Simulation summary

Ge–Ge bond scission in Ge(GeH₃)₂(OH)-GeH₃ (Ge cluster model) by aqueous OH⁻ in the presence of N(CH₃)₄⁺, direct reaction with 1 M pre-associated etchant without forming an adduct, 3 extra explicit solvent waters by ωB97M-V/C-PCM//B3LYP-D4 (remark: this method missed its lab check; ωB97M-V's barriers for Ge and SiGe are far above those from measured etch rates) => Gibbs energy barrier at 25 °C (largest rise from the reactants or any minimum reached first) 76.4 kJ/mol, log10 of the Eyring rate per bond in s⁻¹ (25 °C, 1 mol/L of preassociated etchant) -0.6
self-standing graphene sheet, one impact of a neutral 25 eV Ar atom, 0° off-normal, 0 K slab, initial line of flight 0.76 and 0.86 Å from two C atoms of the top layer, depth z positive into the slab from the outermost host atom by r2SCAN molecular dynamics (remark: one trajectory, not a mean) => gain in potential energy (at 74.2 fs) 11.05 eV, gain in potential energy (at 99.3 fs) 11.62 eV, gain in potential energy (at 140.9 fs) 9.07 eV
amorphous Ga-Zn oxide (Ga:Zn = 2:1), O atom (bonded to 2 Ga and 1 Zn; 2.72 Å from the defect) at an O vacancy holding one H (charge +1; as H on metal; the missing O was bonded to 3 Ga; nearest metals Ga at 1.7 Å, Ga at 2.1 Å, Ga at 3.0 Å, Ga at 3.0 Å and Zn at 3.1 Å) by LAK on r2SCAN geometries (remark: such values missed their lab check; a learned potential made the glass) => quadrupole coupling C_Q of ¹⁷O 4.08 MHz
bare Si₀.₅Ge₀.₅(100) in the p(2×2) buckled-dimer reconstruction, C atom (bonded to 3 H and Si; one of 3 alike) of intact adsorbed SiHMe3, adsorbate coverage of 0.82 per nm² by r2SCAN ΔSCF on r2SCAN+rVV10 geometries (remark: its lab check passed, but had no case like this; one random arrangement of the alloy) => core-level C 1s binding energy (from the vacuum level of the adsorbate-free surface, calibrated to one measured line) 289.45 eV
non-crystalline In-Zn oxide of metal composition In:Zn = 1:5, Zn atom (neighbours O at 1.91, 1.94 and 1.96 Å; H at 1.67 Å; nearest metal Zn at 2.76 Å; 1.67 Å from the defect) at interstitial H (charge -1; as H on metal; nearest metals Zn at 1.7 Å, Zn at 1.7 Å, Zn at 1.9 Å, Zn at 3.1 Å and Zn at 3.2 Å) by LAK on r2SCAN geometries (remark: such values missed their lab check; a learned potential made the glass; usually not the lowest form at this charge; the sign means little, as η is near 1) => quadrupole coupling C_Q of ⁶⁷Zn 12.5 MHz, field-gradient asymmetry η 0.95
AlF3, recoiling F atom, α-AlF3 structure, bonded to 2 Al, 176-atom cell at 0 K, kicked along [0.76 0.24 -1 0.91], 28° from pointing at a bonded neighbour, on a line that passes 0.7 Å from the F atom 5.0 Å ahead, one trajectory after a recoil of 46.9 eV by r2SCAN molecular dynamics => distance of the struck atom from its site (at 30.23 fs) 2.35 Å, distance of the struck atom from its site (at 45.3 fs) 2.97 Å, distance of the struck atom from its site (at 68.39 fs) 3.39 Å, distance of the struck atom from its site (at 101.51 fs) 3.63 Å, distance of the struck atom from its site (at 152.03 fs) 3.66 Å, distance of the struck atom from its site (at 228.01 fs) 4.22 Å
tetragonal niobium trialuminide (space group I4/mmm), chlorine trapped by the aluminum vacancy, lowest-energy V_Al site, Cl coordination: 4 Nb + 8 Al, incl. E_f(V_Al), μ_Cl from Cl₂(g), μ_Al from pure Al by r2SCAN meta-GGA (remark: not checked against measurements) => solution energy (without zero-point energy) 3.07 eV, solution energy (with zero-point energy) 3.08 eV
regular Hf-O bond near the interface of amorphous-Al₂O₃-supported orthorhombic Hf₀.₅Zr₀.₅O₂(100), 0.0 Å into the amorphous Al2O3 from interface 1, total charge 0, reaction: among the atoms of Hf-O + H2O, a step that breaks Al-O, Al-O, Al-O and O-H and forms Zr-O, Hf-O, Al-O, Al-O, Al-O and O-H by HSE06 hybrid DFT (remark: one path at one site in one model; a more direct path may be much lower; more than one step, with one saddle converged; not checked against measurements) => energy of the transition state relative to the neutral site alone and H2O in the gas 1.15 eV
hexagonal AlTi₂C (space group P6₃/mmc), vanadium dopant on a titanium site by optB86b-vdW on r2SCAN geometries (remark: not checked against measurements) => solution energy (against bulk V and bulk Ti) 0.41 eV
cubic ordered Ga₀.₂₅Al₀.₇₅P (space group P4̄3m), interstitial arsenic atom, ordered phase of the alloy, optimal growth conditions for incorporation, As chemical potential 0 eV relative to its elemental reference by r2SCAN with HSE06 band edges (remark: a lower state may be missing; the guest may have taken a host atom's site; an unsure finite-size correction; not checked against measurements) => formation energy with Fermi level at valence band top (charge +4) 2.26 eV
freestanding (101)-oriented tetragonal ZrO₂ (P42/nmc) thin film with a thickness of 6 cation layers, hkl for a 3.6 × 3.6 × 5.2 Å cell, adsorbate-free, 2 Zr → Lu substitution + 1 O vacancy per 45 Å² cell, Lu in cation layer 2 (surface = 1) by r2SCAN+rVV10 (remark: not checked against measurements) => mean effective coordination number of Lu 7.45, mean bond length of Lu 2.277 Å, mean Bader charge of Lu 2.15 e, shortest distance from Lu to Lu 3.63 Å, shortest distance from Lu to O vacancy 4.07 Å, mean change in the bond vectors far from the dopants 0.02 Å
Hf₀.₅Zr₀.₅O₂ + 3.12 at.% Sr + 6.25 at.% Ta (cation basis), orthorhombic Pbca, antipolar, σ = 0, single SQS configuration, Zr₁₅Hf₁₄Ta₂SrO₆₄ by DFT-LDA (remark: not checked against measurements) => energy relative to the polar Pca21 phase -16.9 meV per formula unit
α-Al2O3 (space group R-3c), Tc on Al's site, charge -1, spin 1/2, about C3 symmetry, nucleus: Tc with 6 O at 2.07 to 2.10 Å, part of the defect and with the most spin by DD-PBE0 on HSE06 geometries (remark: transition-metal guests' couplings missed their lab check; the orbital term is left out, and may be large) => isotropic ⁹⁹Tc hyperfine coupling a -375 MHz, axial ⁹⁹Tc hyperfine coupling b (A∥ = a + 2b) 111 MHz
alpha-cristobalite SiO₂ (101) surface bearing 4.9 F per square nanometre, ligand transfer F* + CCl4 → Cl* + CFCl3, which hands Cl to a top Si atom (originally bonded to 3 O and 1 F), lateral cell area of 1.63 nm² by HSE06-D3(BJ)//r2SCAN+rVV10 with a CCSD(T) cluster correction (remark: r2SCAN+rVV10 missed its lab check on barriers; the saddle may be that of another motion) => activation barrier (from the adsorbed state) 2.80 eV, transition-state energy (relative to the separated reactants) 2.44 eV, reverse barrier (from the adsorbed products) 2.36 eV, overall barrier (largest rise from any state to a later one, desorption included) 2.80 eV
decomposition of surface-bound CH₃I to surface-bound CH₃ and I on Si-terminated ZrSi₂(021) (c < a < b) by rev-vdW-DF2 (remark: this method missed its lab check) => activation barrier from the adsorbed reactant 0.66 eV, energy of the transition state relative to the gas-phase reactant -0.08 eV
non-crystalline In-Ga oxide of metal composition In:Ga = 2:1, O atom (of a hydroxyl; neighbours In at 2.16 Å (which has 6 O), In at 2.27 Å (6 O), In at 2.32 Å (6 O); H at 0.991 Å; 0.99 Å from the defect) at interstitial H (charge -1; as a hydroxyl; nearest metals In at 2.5 Å, In at 2.7 Å, In at 2.7 Å, In at 2.7 Å and In at 2.8 Å) by r2SCAN meta-GGA (remark: not checked against measurements; a learned potential made the glass; metals trap two of the electrons, and in HSE06 such forms are almost never as stable as charge +1; includes a lasting rearrangement of the glass; without the cell's charged background, about 0.2 eV higher per unit of positive charge; with the core hole its sign may differ) => initial-state O 1s binding-energy shift (relative to its element's mean in the defect-free film) 0.77 eV, initial-state O 1s binding-energy shift (relative to the same atom without the defect) 1.48 eV
Ge at an interstitial site near the interface between HfO₂/SiO₂ and strained Si₀.₇₅Ge₀.₂₅(001) (in-plane lattice parameter of Si), 1.4 Å into the amorphous SiO2 from interface 4, the lower (001) face of Si0.75Ge0.25 against SiO2, bonded to 3 O at charge +2, bonded to 1 H + 1 O + 2 Si at charge 0, Fermi level at the VBM of Si0.75Ge0.25, against Ge by HISS (remark: one site in one model; the defect moves or rebonds away from this site; not converged with the cell's size; not checked against measurements) => formation energy (charge 0) 0.54 eV
ZnF₂(110) facet, ligand transfer F* + SiCl(CH3)3 → Cl* + SiF(CH3)3, which hands Cl to a top Zn atom (originally bonded to 5 F), lateral cell area of 1.65 nm² by ωB97M-V//r2SCAN+rVV10 (remark: r2SCAN+rVV10 missed its lab check on barriers; a more strongly bound state lies off this path) => overall barrier (largest rise from any state to a later one, desorption included) 0.89 eV
O at an interstitial site near the interface between the MoS₂ monolayer and its amorphous Al₂O₃ overlayer, inside the amorphous Al₂O₃ film, 5.5 Å off interface 1, +1 state bonded to 2 aluminum and 1 oxygen, -2 state bonded to 3 aluminum by HSE06+D3(BJ) (remark: one site in one model; not converged with the cell's size; its depth differs with its charge; this method missed its lab check) => effective correlation energy U (charge -1) -0.43 eV
aqueous cleavage of the Si-N bond of Si(OPO(OH)2)(OH)2-NHSiH3 (a cluster model of nitride in phosphoric acid) by two HF, associative route in 1 M pre-associated etchant with 3 extra explicit solvent waters by r2SCAN-D4/SMD//B3LYP-D4 (remark: this method missed its lab check; the change with temperature is unreliable; ωB97M-V's Si-N barriers are far below those from measured etch rates) => log10 of the Eyring rate per bond in s⁻¹ (80 °C, 1 mol/L of preassociated etchant) 7.5
an N vacancy near the interface of HfO2 on GaN(0001), 0.9 Å into the GaN from interface 2, the N face, (000-1), of GaN against HfO2, at a site bonded to 3 Ga + 1 Hf by HSE06 hybrid DFT (remark: one site in one model; a metastable level; the defect moves or rebonds away from this site; includes a wider rearrangement of the stack; this method missed its lab check) => transition level above valence band of GaN (+3/+2) 3.08 eV, transition level below conduction band of GaN (+3/+2) 0.13 eV, transition level above valence band of amorphous HfO2 (+3/+2) 3.76 eV, transition level below conduction band of amorphous HfO2 (+3/+2) 1.80 eV, transition level above valence band of GaN (+2/+1) 2.98 eV, transition level below conduction band of GaN (+2/+1) 0.23 eV
rutile titanium dioxide (space group P4₂/mnm), osmium dopant on a titanium site, net magnetization 3 μB (q = +1), 2 μB (q = 0) by DD-r2SCAN (remark: the carrier changes its orbital on the way; depends on the cell's size; such barriers missed their lab check, and real ones can be far lower) => Marcus capture barrier (electron capture at charge +1) 0.01 eV
H_i near the m-ZrO₂(001)/a-SiO₂ interface, d = 1.5 Å from interface 1 into a-SiO₂, bonding: 1 O (q = +1), 1 Si (q = -1) by HISS (remark: one site in one model; a metastable level in HSE06; includes a wider rearrangement of the stack; the H stays a proton, with its electrons on the stack's own atoms; not converged with the cell's size; its depth differs with its charge; the same calculation in HSE06 missed its lab check) => transition level above valence band of monoclinic ZrO2 (+1/0) 6.01 eV
reaction 6 MoF5(g) → Mo(s) + 5 MoF6(g) by ωB97M(2) with measured sublimation enthalpies (remark: the same calculation in ωB97M-V missed its lab check) => reaction enthalpy at 298 K -1.54 eV